DFT results

According to M06-SX, CuNa₂Cl₃ [I4/mmm] has a calculated band gap of 3.72 eV.

According to HSE06, the (11-20) surface of CoNiCu2 [P3m1] (7.4 Å film) has a calculated band gap of 0.00 eV.

At the HISS level, the (100) surface of SrAg3Ga [I4mm] (4.7 Å film) shows a calculated band gap of 0.00 eV.

According to HSE06, a WYC₂(110) slab [Pnma] (4.3 Å slab) has a calculated band gap of 0.00 eV.

According to PBEsol, Pt₅Yb [P6/mmm] (remark: 4f levels left out) has a calculated band gap of 0.00 eV.

According to BLYP, the (0001) surface of Ba3MnN3 [P63/m] (13.6 Å film) has a calculated band gap of 0.00 eV.

According to PBEsol+DMFT, CoCr₈ [I4/mmm] has a calculated band gap of 0.00 eV.

At the LDA level, SnIn [P6̄m2] shows a calculated band gap of 0.00 eV. In experiments on SnIn (phase not stated), the band gap is 0 eV (a metal, no gap).